Relaxed structures from a DFT study of the aqueous equilibrium [Ge(OH)6]²⁻ + C6H6O ⇌ [Ge(C6H5O)(OH)5]²⁻ + H2O; ligand, in any protonation state: phenolate

They can include metastable forms and fragments. Learned potentials proposed many of the starting structures.

A dissolved species (6 C, 1 Ge, 10 H and 6 O atoms, charge -2, singlet), relaxed in B3LYP-D4 in a continuum of water:
23
pbc="F F F"
Ge -0.755 0.929 1.646
O 0.373 -0.552 0.945
C 0.597 -0.785 -0.355
C -0.278 -1.595 -1.112
C -0.027 -1.853 -2.461
C 1.102 -1.317 -3.093
C 1.981 -0.518 -2.35
C 1.736 -0.255 -1
H -1.16 -2.015 -0.622
H -0.721 -2.483 -3.026
H 1.296 -1.52 -4.149
H 2.87 -0.095 -2.828
H 2.422 0.369 -0.422
O -2.242 -0.271 1.699
O 0.673 2.186 1.484
O -1.244 1.513 -0.098
O -0.061 0.319 3.327
O -1.894 2.187 2.532
H -1.422 3.032 2.551
H -0.556 0.801 4.005
H 1.247 2.045 2.25
H -2.032 1.014 -0.35
H -1.907 -1.137 1.428

A dissolved species (6 C, 1 Ge, 10 H and 6 O atoms, charge -2, singlet), relaxed in B3LYP-D4 in a continuum of water:
23
pbc="F F F"
Ge -0.576 1.052 1.583
O 0.696 -0.289 0.901
C 0.781 -0.696 -0.375
C 0.061 -1.824 -0.824
C 0.179 -2.268 -2.144
C 1.014 -1.603 -3.05
C 1.734 -0.484 -2.613
C 1.622 -0.034 -1.295
H -0.589 -2.347 -0.118
H -0.388 -3.146 -2.468
H 1.104 -1.953 -4.081
H 2.393 0.046 -3.308
H 2.185 0.84 -0.957
O -1.172 1.533 -0.159
O 0.054 0.6 3.334
O 0.815 2.342 1.447
O -1.883 -0.359 1.67
O -1.806 2.332 2.322
H -1.679 2.314 3.282
H -2.706 0.05 1.973
H -0.466 -0.162 3.625
H 0.434 3.195 1.701
H -1.805 0.86 -0.445

A dissolved species (6 C, 1 Ge, 10 H and 6 O atoms, charge -2, singlet), relaxed in B3LYP-D4 in a continuum of water:
23
pbc="F F F"
Ge -1.487 -0.421 1.397
O -0.683 -0.244 -0.416
C 0.501 0.118 -0.899
C 1.614 0.504 -0.113
C 2.823 0.867 -0.714
C 2.976 0.863 -2.105
C 1.882 0.483 -2.895
C 0.671 0.118 -2.308
H 1.522 0.516 0.971
H 3.663 1.16 -0.076
H 3.925 1.148 -2.564
H 1.973 0.471 -3.986
H -0.178 -0.178 -2.93
O 0.035 -1.285 2.11
O -0.757 1.215 2.005
O -2.168 -2.06 0.666
O -2.426 -0.755 3.047
O -2.987 0.571 0.725
H -0.046 -2.224 1.89
H -1.353 1.922 1.721
H -2.722 -2.443 1.361
H -3.29 -0.327 2.966
H -3.49 -0.017 0.145

A dissolved species with 12 outer waters (6 C, 1 Ge, 34 H and 18 O atoms, charge -2, singlet), relaxed in B3LYP-D4 in a continuum of water:
59
pbc="F F F"
Ge -0.401 -0.353 0.53
O 0.38 -1.768 -0.565
C 1.154 -1.553 -1.651
C 0.58 -1.429 -2.93
C 1.388 -1.207 -4.048
C 2.779 -1.11 -3.914
C 3.355 -1.259 -2.645
C 2.553 -1.482 -1.523
H -0.504 -1.499 -3.031
H 0.926 -1.105 -5.034
H 3.408 -0.932 -4.789
H 4.441 -1.198 -2.528
H 2.998 -1.591 -0.533
O -1.764 -1.604 1.02
O 0.921 0.91 0.002
O -1.434 0.293 -0.913
O 0.748 -0.995 1.947
O -1.215 0.878 1.76
H -0.81 1.753 1.645
H 0.429 -0.603 2.777
H 1.752 0.738 0.479
H -2.356 0.011 -0.813
H -1.561 -2.46 0.612
O -1.105 0.099 4.362
H -1.494 -0.795 4.257
H -1.173 0.474 3.447
O -3.823 1.496 1.717
H -2.853 1.259 1.748
H -4.138 1.375 2.625
O 0.441 -3.554 2.826
H 0.629 -2.646 2.466
H -0.442 -3.435 3.226
O 1.798 1.852 -2.336
H 1.491 1.404 -1.497
H 2.297 1.177 -2.822
O 0.305 3.433 0.732
H -0.385 3.726 0.092
H 0.548 2.518 0.433
O -0.175 -4.318 0.176
H 0.078 -3.438 -0.194
H 0.03 -4.209 1.131
O 3.192 0.056 1.695
H 3.293 0.69 2.42
H 2.328 -0.407 1.88
O 2.468 4.232 -0.973
H 2.378 3.44 -1.545
H 1.768 4.091 -0.299
O -2.087 -2.416 3.542
H -3 -2.715 3.665
H -2.031 -2.092 2.596
O -0.949 2.086 -2.812
H 0.033 2.068 -2.838
H -1.163 1.393 -2.125
O -4.201 -0.788 0.128
H -4.251 0.04 0.655
H -3.362 -1.194 0.462
O -1.567 4.186 -1.203
H -1.347 3.468 -1.856
H -1.3 5.01 -1.635
